{"compound": "PdNiGe2", "space_group": "Pmn21", "system": "(100) surface, 3.5 Å film", "method": "DFT (PBEsol)", "mean distance to the nearest neighbour [Å]": 2.442, "distance between the film's outermost nuclei [Å]": 2.696, "shortest distance between two atoms [Å]": 2.442}
{"compound": "PtAu", "space_group": "P-6m2", "system": "(11-20) facet, 12.5-Å-thick slab", "method": "DFT (PBEsol)", "mean distance to the nearest neighbour [Å]": 2.691, "distance between the film's outermost nuclei [Å]": 11.39, "shortest distance between two atoms [Å]": 2.617}